Cs2NaInF6:Cr³⁺ under a pressure of 2 GPa; VASP and PySCF (embedded CASSCF); E(²E): 2.443 eV; Stokes shift energy of the ⁴T_2 level: 0.341 eV; emission energy: 1.404 eV
Mn⁴⁺ in Rb2SnF6 compressed to 8 GPa; VASP and PySCF (embedded CASSCF); E(²E): 2.646 eV; Stokes shift energy of the ⁴T_2 level: 0.365 eV; emission energy: 2.339 eV
Mn⁴⁺ in K2SiF6 compressed to 6.5 GPa; embedded-cluster CASCI(3,5) on r2SCAN orbitals; E(²E): 1.794 eV; Stokes shift energy of the ⁴T_2 level: 0.367 eV; emission energy: 1.794 eV
Rb2NaScF6:Cr³⁺ under a pressure of 2 GPa; VASP and PySCF (embedded CASSCF); E(²E): 2.443 eV; Franck–Condon excitation energy of the ⁴T_2 state: 1.784 eV; Stokes shift energy of the ⁴T_2 level: 0.320 eV; emission energy: 1.464 eV
Cr3+-activated Rb2LiGaF6; our DFT code and PySCF (periodic CASCI); E(²E): 1.939 eV; Stokes shift energy of the ⁴T_2 level: 0.437 eV; emission energy: 1.371 eV
Cr3+-activated Rb2NaAlF6; our DFT code and PySCF (cRPA); E(²E): 1.546 eV; Stokes shift energy of the ⁴T_2 level: 0.263 eV; emission energy: 1.546 eV
Cs2KInF6:Cr³⁺ at 8 GPa; embedded-cluster CASCI(3,5) on r2SCAN orbitals; E(²E): 1.969 eV; Franck–Condon excitation energy of the ⁴T_2 state: 1.809 eV; Stokes shift energy of the ⁴T_2 level: 0.335 eV; emission energy: 1.475 eV
Cs2NaGaF6:Cr³⁺ under a pressure of 7 GPa; embedded-cluster CASCI(3,5) on r2SCAN orbitals; E(²E): 1.950 eV; Franck–Condon excitation energy of the ⁴T_2 state: 1.838 eV; emission energy: 1.503 eV